## amorphous SiO2 with 4.1 OH per nm², etch step (*O)2Si(OH)2 + H3PO4(g) → (*O)Si(OH)2(OPO(OH)2) + *OH (H3PO4 breaking the Si-O back bond; once the site has reacted with 1 H2O), at the Si that starts bonded to O at 1.61, O at 1.63, O at 1.63 and O at 1.63 Å, whose 1.63 Å bond breaks, 1.45 nm² cell
r2SCAN+rVV10 results
remark: this method missed its lab check on barriers; a higher saddle may lie on the way; one patch of a glass that a learned potential made; one site of one small amorphous model; the surface is metastable, as it has a lower form
activation energy from the adsorbed state: 1.16 eV
ΔE$_{TS}$ vs. isolated reactants: -0.35 eV
reverse barrier: 0.66 eV

## clean Si(001) 2×1, reaction SiCl4(g) → SiCl3* + Cl* (dissociative adsorption; the two halves go to the two atoms of one dimer) at whichever two nearby dimer atoms give the lowest path (bare Si and bare Si), 2.36 nm² cell
rev-vdW-DF2//r2SCAN+rVV10 results
remark: r2SCAN+rVV10 missed its lab check on barriers
activation energy from the adsorbed state: 0.28 eV
energy of the transition state above the separated reactants: -0.14 eV
reverse barrier: 2.29 eV
overall barrier height, largest energy difference between any state and a later, higher one: 0.28 eV

## amorphous Al$_{2}$O$_{3}$ with 7.2 OH/nm², reaction O-H* + Hf(MeCp)2Me(OMe) → O-Hf(MeCp)2Me* + MeOH (Hf(MeCp)2Me(OMe) = methoxo(methyl)bis(methylcyclopentadienyl)hafnium), 2.22 nm² cell
ωB97M-V//r2SCAN+rVV10 results
remark: r2SCAN+rVV10 missed its lab check on barriers; a lower path may exist; includes a rearrangement of the surface; one patch of a glass that a learned potential made; the slab has a lower form
activation barrier from the adsorbed state: 0.81 eV

## otherwise clean Ge(001)-2×1, reaction PH2* → PH* + H* (decomposition of an adsorbed fragment; the group's H moves to a surface Ge atom that is two bonds from its site, and its P atom bonds to a surface Ge atom that is two bonds from its site) at the two atoms of one dimer (Ge-PH2 and Ge-H), 2.56 nm² cell
r2SCAN+rVV10 results
remark: this method missed its lab check on barriers; a bare dimer is flat rather than buckled in some state; a spin crossing wasn't calculated
barrier height: 1.21 eV
reverse barrier: 0.78 eV

## otherwise clean Si(001)-2×1 with one Ge atom at the nearest like top-layer site not bonded to the site, reaction GeH3* → GeH2* + H* (decomposition of an adsorbed fragment; the group's H moves to a surface Si atom that is three or more bonds from its site, and its Ge atom bonds to a surface Ge atom that is two bonds from its site) at the two atoms of one dimer (Si-GeH3 and Si-H), 2.36 nm² cell
rev-vdW-DF2//r2SCAN+rVV10 results
remark: r2SCAN+rVV10 missed its lab check on barriers; a bare dimer is flat rather than buckled in some state; a lower path may exist; a spin crossing wasn't calculated; a structure isn't fully relaxed
barrier height: 0.76 eV
reverse barrier: 0.99 eV

## (0001)-oriented β-Si$_{3}$N$_{4}$ covered by NH$_{2}$ and NH species at respective areal densities of 6.0 and 6.0 per nm², etch step (*N)2(*NH)SiCl + HF(g) → (*N)2(*NH)SiF + HCl(g) (HF replacing Cl), 1.50 nm² cell
RPBE//r2SCAN+rVV10 results
remark: r2SCAN+rVV10 missed its lab check on barriers
activation energy from the adsorbed state: 1.31 eV
ΔE$_{TS}$ vs. isolated reactants: 1.05 eV
reverse activation barrier with respect to the adsorbed final state: 1.80 eV